DFT results

When Al5AgTa2 (space group P4/mmm) is calculated with r2SCAN meta-GGA, the mean density of states in a window of roughly ±0.4 eV centred on EF is 0.498 states/eV per atom.

As measured, MoS2 (P63/mmc) has a formation enthalpy of -276 kJ/mol. We ran DFT (PBE) on 3R-molybdenum disulfide (space group R3m) (remark: doubtful: it includes the strain energy of another functional's geometry) and found that its formation energy per atom is -0.9 eV atom⁻¹.